Calculated properties

revTPSS run on CoAsS (Pmn2_1), started as P21 (remark: doubtful: it includes the strain energy of another functional's geometry) finished: ΔE (vs. Pca21 phase) = 14.68 meV/atom
PBEsol run on ZrTi2V6 (C2/m), at 15 GPa finished: D(E) averaged from about 0.2 eV below to about 0.2 eV above EF = 1.490 states/eV per atom
CHGNet 0.3.0 (machine-learned potential) run on Ba3Zn2O5 (Immm) finished: lowest zone-centre optic mode frequency (negative when imaginary) = -122.0 cm^-1
r2SCAN run on TiV2W (Immm), -1% biaxial strain in the (100) plane finished: longest Ti bond length in the first coordination shell = 3.127 Å, strain along the (100) plane normal = 0.938 %
r²SCAN+rVV10 run on C10H14O4Pt (P-1), -0.5% biaxial strain in the (001) plane (remark: doubtful) finished: direction-averaged hole mass mh (harmonic mean) = 2.085 mₑ
PBEsol run on PtNi6Ge (P-6m2), spins alternating (0001) planes finished: D(E) averaged from about 0.2 eV below to about 0.2 eV above EF = 1.526 states/eV per atom, near-EF spin polarization = -39.33 %, max. atomic spin moment ms = 0.300 μB, energy with respect to the ferromagnetically initialized state = 0.00 meV per Ni atom
optB88-vdW run on CsNaBr2 (P4/nmm), +0.75% biaxial strain in the (001) plane finished: direction-averaged hole mass mh (harmonic mean) = 1.387 mₑ
r2SCAN run on Cd6S2Se3Te (Pm) finished: mean atomic volume = 28.7 Å^3/atom
r²SCAN-L run on Mn5Ir (Amm2), on the lattice of Mn5Ni finished: D(E) averaged from about 0.2 eV below to about 0.2 eV above EF = 1.068 states/eV per atom
HSE06+BSE run on Cu2ZnCl4 (I-42m) finished: lowest direct exciton binding energy = 0.487 eV, EX (lowest bright state) = 2.649 eV, RI at 589 nm (incl. excitons) = 1.953
r2SCAN run on Ti4GaSn (P-6m2), +0.5% biaxial strain in the (0001) plane finished: a = 4.649 Å, c lattice constant = 5.542 Å, density = 6.082 g/cc, average distance from each atom to its closest neighbor = 2.699 Å, min. Sn–1NN distance = 2.684 Å, longest Sn bond length in the first coordination shell = 3.030 Å
r2SCAN run on Pb2ZrTaO6 (Fm-3m) finished: mean atomic volume = 13.9 Å^3/atom
HSE06 run on RuAu7 (I4/mmm) finished: mean atomic volume = 17.4 Å^3/atom
SevenNet-0 (machine-learned potential) run on W4CuAgGa2 (Pm), +1.5% biaxial strain in the (001) plane (remark: doubtful: it relaxed to a cell whose proportions differ from the given one's by over 8%) finished: mean atomic volume = 16.0 Å^3/atom
LDA run on Sc6AsN5 (P31m) (remark: doubtful: it relaxed to a cell whose proportions differ from the given one's by over 8%) finished: theoretical bandgap energy = 1.73 eV
r2SCAN run on CsMg3ZnPAs2 (Pmm2) finished: mean atomic volume = 25.3 Å^3/atom